Calculated properties

[PBE0-D3(BJ)//ωB97X-D3(BJ)] gaseous Fe(CO)5, name: pentacarbonyliron (remark: not checked against measurements; the double hybrid and the other functionals disagree): first vertical ionization energy = 8.44 eV, adiabatic electron affinity (AEA) = 0.82 eV, first VDE of the corresponding monoanion = 2.13 eV
[HSE06] Cl-for-S substitution in a freestanding 1T-phase HfS2 monolayer (remark: a shallow level, mostly set by the cell's size; depends on the cell's size; such values missed their lab check): (0/+) donor level above the valence band = 1.91 eV, (0/+) donor level below the conduction band = 0.27 eV, vacuum-referenced (+1/0) charge transition level = -5.15 eV
[rev-vdW-DF2] cyclopentadiene adsorbed on Co/Si-terminated CoSi2(110): ZPE change on adsorption = 0.05 eV, q_Bader(ads) = -1.17 e, ΔWF on adsorption, 1.21 nm² per adsorbate = -0.63 eV, highest-frequency harmonic mode of the adsorbate = 3101 1/cm
[r²SCAN ΔSCF on r²SCAN+rVV10 geometries] bare NiAl(110), surface Ni atom (bonded to 6 Al and 4 Ni, and to Si of the adsorbate; 0.1 Å below the adsorbate-free surface's top heavy atom) beside reacted SiCl4 (split into Cl3Si (on Al and Ni) and Cl (on Al and Ni)), coverage 1.08 per nm² (remark: its lab check passed, but had no case like this; other products may be lower): binding energy E_b of the nickel 2p3/2 level with respect to the Fermi energy after calibration to one experimental line = 853.55 eV, Ni 2p3/2 core-level shift with respect to the substrate line = 0.67 eV, initial-state contribution to the substrate-referenced nickel 2p3/2 binding-energy shift = 0.64 eV, final-state contribution to the Ni 2p3/2 core-level shift relative to the substrate peak = 0.03 eV
[r²SCAN+rVV10] Ru(0001) (clean), band of the symmetric Ru-O stretch of O bonded to C and three Ru (mixed with the skeletal bend at Ru bonded to O and 9 Ru; motion of the slab's own bonds; one mode per cell) at the reacting site before the step OMe* + H* → MeOH (earlier: MeOH dissociates at a bond to H), 1.0 nm² cell: bond length averaged over the stretching bonds = 2.142 Å, Cartesian spring constant between the bonded atoms along the internuclear axis = 5.3 eV/Å², assigned motion's contribution to the vibrational band = 57 %
[LAK] Ir2Si in Pnma, No. 62, r2SCAN structure, axes b < a < c: G/A (ballistic) across (001) = 0.339 ×10¹⁵ S/m², G/A (ballistic) across (100) = 0.449 ×10¹⁵ S/m², G/A (ballistic) across (010) = 0.445 ×10¹⁵ S/m², G/A (ballistic) across (110) = 0.446 ×10¹⁵ S/m², G/A (ballistic) across (101) = 0.409 ×10¹⁵ S/m², G/A (ballistic) across (011) = 0.434 ×10¹⁵ S/m²
[PBE0-D3(BJ) on r²SCAN+rVV10 geometries] BPSG (Si28B6P4O75 model, Si:B:P = 14:3:2), reaction P-O + NH3 → P-NH2 + H-O of one molecule with one P-O bond, mean over 3 typical bonds (remark: barely checked against measurements; the glass is a bond-switching model; probably about 0.2 eV too low, to judge by coupled cluster on molecules; at some sites a higher saddle may lie on the way; at some sites the H passes by way of another atom): barrier height ΔE‡ relative to the infinitely separated molecule and glass = 1.61 eV
[transition-state theory on rev-vdW-DF2//r²SCAN+rVV10] Si(100)-(2×1):H with one H per dimer atom, etch step (*Si)2(*SiH)Si(CH3) + HF(g) → (*Si)2SiF(CH3) + *SiH2 (HF breaking the Si-Si dimer bond), 1.18 nm² cell (remark: r2SCAN+rVV10 missed its lab check on barriers): log₁₀ of the barrier-crossing rate (s⁻¹ per free site) from the gas phase at 25 °C and 1 Torr = -17.2, log₁₀ of the barrier-crossing rate (s⁻¹ per free site) from the gas phase at 250 °C and 1 Torr = -8.6, log₁₀ of the barrier-crossing rate (s⁻¹ per free site) from the gas phase at 600 °C and 1 Torr = -3.8, common logarithm of the rate coefficient in s⁻¹ for crossing the barrier from the adsorbed state at 25 °C = -10.6
[PBEsol] cluster of 3 Cu atoms on the bare InP(110) surface, lowest form found, unreacted with the surface (remark: the same calculation in r2SCAN+rVV10 missed its lab check; may include a change of the surface itself; an atom lies within the surface; rests on an intact structure that is metastable against reacting with the surface; the flat form isn't level): energy per atom relative to the bulk metal = 0.90 eV, E_b = (E_slab + n E_atom − E_cluster/slab)/n = 3.17 eV
[r²SCAN ΔSCF on r²SCAN+rVV10 geometries] surface-hydroxylated m-HfO2(-111) (2.3 OH_t and 2.3 OH_br per nm²), surface Hf atom (bonded to 6 O, and to Cl of the adsorbate; 1.6 Å below the adsorbate-free surface's top heavy atom) beside the adsorbed product of the step O-H* + HfCp2Cl2 → O-Hf(C5H5)2Cl* + HCl, coverage 0.76 per nm² (remark: its lab check passed, but had no case like this; the product may have lower forms; less sure for a transition metal in a compound): Hf 4f7/2 core-level shift with respect to the substrate line = 0.25 eV, initial-state contribution to the substrate-referenced hafnium 4f7/2 binding-energy shift = 0.22 eV, final-state contribution to the Hf 4f7/2 core-level shift relative to the substrate peak = 0.03 eV
[ωB97X-D3(BJ)] gaseous Ir(OMe)2⁺, singlet, cation of: dimethoxoiridium: Hirshfeld charge q(Ir) = 0.46 e, Hirshfeld partial charge of each methoxide ligand = 0.27 e
[PBE0-D3(BJ)] the gas-phase reaction Mo(vinyl)F5 → MoF5 + vinyl (remark: not checked against measurements): bond dissociation enthalpy at 298 K = 134.9 kJ/mol, reaction entropy change at 298 K, 1 bar = 197 J/(mol K)
[rev-vdW-DF2//r²SCAN+rVV10] clean TiN (100) facet, reaction MoO2Cl2 → MoO2Cl* + Cl* at a full inhibitor layer of pivalic acid (bound by tBuCOOH → C5H9O2* + ½ H2; 3.9 per nm²), 1.78 nm² cell (remark: not checked against measurements; a product has no bond to the surface, and might desorb; the reference layer relaxed to a lower form): reaction energy from the separated reactants to the adsorbed products = 0.98 eV
[r²SCAN+rVV10] a shorted capacitor of polar (Pca21) Hf0.5Zr0.5O2 (001) between Ti-ended TiN(111) electrodes, 8 cation planes thick, ordered alloy, rock-salt TiN strained to fit the film, abrupt single-domain model, polarization counted from cubic fluorite, planes counted from the interface that the polarization points away from (remark: not checked against measurements; the film became distorted at an interface): electronic density of states D(E_F) in cation layer 7 = 0.061 per eV per cation, electronic density of states D(E_F) in cation layer 8 = 0.32 per eV per cation
[LAK on r²SCAN geometries] amorphous indium gallium zinc oxide with an atomic ratio of In:Ga:Zn = 2:1:1, O atom (bonded to 1 In, 1 Ga and 1 Zn; 2.86 Å from the defect) at an O vacancy (charge 0; the missing O was bonded to 1 In, 1 Ga and 1 Zn; nearest metals Zn at 1.5 Å, Ga at 1.7 Å, In at 2.1 Å, Ga at 2.9 Å and Zn at 3.5 Å) (remark: such values missed their lab check; a learned potential made the glass): ¹⁷O quadrupole coupling C_Q (eQV_zz/h) = 4.31 MHz
[r²SCAN+rVV10] SiCl4 on clean tetragonal SrTiO3(001) with an outermost TiO2 layer, coverage 0.83 per nm², intact (remark: the real surface's reconstruction is left out; at best metastable, as a reacted form is lower in r2SCAN+rVV10): total Bader charge summed over the adsorbate atoms, net of nuclear charge = 0.12 e, ΔE_vac on adsorption = 0.92 eV